When the (10-11) surface of AlB2-type ScB2 [P6/mmm] (8.5 Å film) is calculated with LDA (remark: doubtful: it includes the strain energy of another functional's geometry), the surface energy is 2.74 J/m².

We ran SevenNet-0 (machine-learned potential) on MnFe5Ni4 [Pmmm] and found that its bulk modulus is 172 GPa.

We ran SCAN on the (001) ordered Ge0.5Si0.5O2 surface [P21/c] (9.4 Å thick layer) and found that its calculated band gap is 3.28 eV.

We ran GGA-PBEsol on the (100) surface of Pd2CuAl [I4/mmm] (6.0 Å film) and found that its calculated band gap is 0.00 eV.

When Hf2NiAl3 [P63/mmc] is calculated with optB88-vdW, the density of states within about 0.4 eV of the Fermi level is 0.831 states/eV per atom.

When a neutral missing tin atom in ordered In4.5Ga0.5Sn [P4/mmm] (24 atoms per supercell) is calculated with HSE06, the density of states within about 0.4 eV of the Fermi level is 0.435 states/eV per atom.

We ran r2SCAN+D3(BJ) on Bi4TeSeS [P21/m] and found that its calculated band gap is 0.00 eV.

When Li17CoO18 (lithium cobalt oxide) [Cm] (close dopant pair) is calculated with GGA-PBEsol (remark: doubtful), the calculated widest gap near the Fermi level is 0.515 eV.

We ran r2SCAN+D3(BJ)-ATM on Cl substituting for S in AgCu2GaS4 [I-42m] (1 in 16) (remark: doubtful: it includes the strain energy of another functional's geometry) and found that its substitution energy is -0.78 eV.

We ran r²SCAN on Ba substituting for Ca in CaNi3Al2 [P6/mmm] (1 in 6) and found that its substitution energy is 1.34 eV.

We ran optB88-vdW on an aluminum dopant on a rhodium site in L12 Rh3Ta [Pm-3m] (16.7% Al-doped) and found that its density of states within about 0.4 eV of the Fermi level is 0.573 states/eV per atom.

We ran optB86b-vdW on the (100) face of CoAlGe (cobalt aluminum germanide) [P4/nmm] (5.8 Å thick layer) and found that its work function is 4.88 eV.

When a neutral missing calcium atom (14-fold site) in Ca-In-Ga compound Ca5InGa2 [Fmmm] (32 atoms per supercell) is calculated with LDA, the density of states within about 0.4 eV of the Fermi level is 0.841 states/eV per atom.

We ran PBEsol+DMFT on the (10-10) face of Mn2Rh3Sb (manganese rhodium antimonide) [P-3m1] (15.0 Å thick layer) and found that its largest lasting moment of a d shell in the paramagnet is 4.202 μB and its largest instantaneous moment of a d shell is 4.269 μB.

We ran r²SCAN on the (001) surface of SrHN [Cmcm] (10.8 Å film) and found that its surface energy is 0.37 J/m².

We ran GGA-PBEsol on the (010) W2Ta2C3Si surface [C2/m] (4.6 Å thick layer) and found that its surface energy is 2.78 J/m².

We ran LDA on Rb4KI5 [I4/mmm] (remark: doubtful: it includes the strain energy of another functional's geometry) and found that its formation energy is -1.79 eV per atom.

When V substituting for Zr (6-fold site) in ZrWC2 [P3] (1 in 9) is calculated with r²SCAN, the density of states within about 0.4 eV of the Fermi level is 0.382 states/eV per atom.

We ran r²SCAN on the Tm-Pd-In compound TmPd2In [Fm-3m] and found that its density of states within about 0.4 eV of the Fermi level is 1.476 states/eV per atom, its spin polarisation near the Fermi level is -68.06 % and its largest spin moment on one atom is 1.659 μB.

When Ba3In2Ge2 [Immm] is calculated with PET-MAD-S 1.6 (machine-learned potential), the volume is 34.3 Å³ per atom.

When Pb4HgSe5 [C2/m] is calculated with HSE06, the calculated band gap is 0.63 eV.

We ran GGA-PBEsol on the (010) face of Zr-Co-Al compound Zr2Co2Al [Immm] (7.8 Å thick layer) and found that its surface energy is 2.27 J/m².

We ran PET-MAD-S 1.6 (machine-learned potential) on a neutral aluminum-on-gold antisite (5-fold site) in Ca-Au-Zn-Al compound Ca2Au3Zn4Al [P-4m2] (supercell size: 30 atoms, reference: pure elements) and found that its formation energy is 1.05 eV.

We ran r2SCAN+SOC on a potassium dopant on a barium site in Ba-Pt-Zn compound BaPt2Zn2 [I4/mmm] (1 in every 5 substituted) and found that its substitution energy is 1.78 eV.